First-principles data

According to PW91+SOC, hexagonal Hf$_{3}$Cu$_{4}$As$_{2}$ in P$\bar{6}$2m has a density of states within about 0.2 eV of the Fermi level of 0.409 states/eV per atom.

According to r2SCAN+D4, rhombohedral Al$_{2}$PAs in R3m (-1.5% uniaxial strain along [0001]) has a volume of 21.2 Å³/atom.

According to PBE, Sr2TiNbO6 in P4/mmm (+1.6% uniaxial strain along [100]) has a lattice constant c of 7.979 Å, a density of 5.273 g/cm³, a mean distance to the nearest neighbour of 2.149 Å, a shortest distance from Ti to its first shell of neighbours of 1.986 Å, a longest distance from Ti to its first shell of neighbours of 2.036 Å and a mean transverse strain of -0.338 %.

According to PBE, monoclinic ZrWMo$_{2}$N$_{4}$ in P2/m has a density of states within about 0.2 eV of the Fermi level of 0.461 states/eV per atom.

At the PBE level, orthorhombic Zr$_{2}$VRu$_{3}$Si$_{3}$ in Amm2 (+1.8% shear strain between [100] and [010]) shows a magnetic moment of 0.15 μB/atom.

At the optB86b-vdW level, trigonal Cd$_{2}$OS in P3m1 (+2.4% biaxial strain in the (0001) plane) shows a volume of 21.2 Å³/atom.

According to PET-MAD-S 1.6 (machine-learned potential), In6P5As in C222 (-1.6% biaxial strain in the (001) plane) has a lowest optical phonon at the zone centre (negative if imaginary) of 59.71 cm⁻¹.

According to PBE+D3+SOC, triclinic Ga$_{3}$Al$_{3}$AsP$_{5}$ in P1 (at 2 GPa) has a hole mass (harmonic mean over directions) of 0.270 m_e.

According to revPBE, monoclinic LuAlTa$_{2}$O$_{8}$ in P2 (on the lattice of LuScTa2O8) has a calculated smallest direct gap of 3.594 eV.

According to rSCAN, a two-dimensional crystal of V$_{2}$MoO$_{8}$ (-0.5% uniaxial strain along a shortest lattice vector) (remark: doubtful) has an ionization potential of 8.83 eV.

According to PBEsol, monoclinic TaNb$_{2}$AsO$_{10}$ in Pm (at 8 GPa) has a hole mass (harmonic mean over directions) of 1.695 m_e.

According to PBEsol, L12 Fe3Pt in Pm-3m (remark: without LO-TO splitting) has a highest zone-center phonon of 287 cm-1.

According to PBEsol, orthorhombic In$_{4}$P$_{3}$As in Amm2 (+1% uniaxial strain along [001]) has a longest distance from As to its first shell of neighbours of 2.614 Å and a mean transverse strain of -0.353 %.

According to PET-OMAD-S (machine-learned potential), B8 AlP has an energy relative to the wurtzite structure of 164.1 meV/atom.

At the SevenNet-l3i5 (machine-learned potential) level, tetragonal Cs$_{2}$CrCl$_{4}$ in I4/mmm shows a formation energy of -1.63 eV/atom.

At the PBE level, monoclinic In$_{2}$GaAlN$_{4}$ in Cm shows a volume of 13.5 Å³/atom.